Calculated properties

1. TiNb3 in Immm: OFR2 density of states within about 0.2 eV of the Fermi level 1.517 states/eV per atom, mean Fermi velocity 3.518 10⁵ m/s
2. HfSi2Ge3N8 in C2/m, #12: DFT-PBEsol electron effective mass 0.27 m_e
3. AlB2-type titanium diboride in P6/mmm, #191: DFT-r2SCAN (remark: doubtful: two programs disagree under PBEsol) resistivity from phonons at 300 K (in the basal plane) 6.269 μΩ cm, resistivity from phonons at 300 K (along c) 7.919 μΩ cm [expt.: resistivity 9 μΩ cm (298 K), resistivity 6.5 μΩ cm (single crystal, along c, 293 K)]
4. VWO2 in R-3m, #166: AM05 formation energy -1.51 eV/atom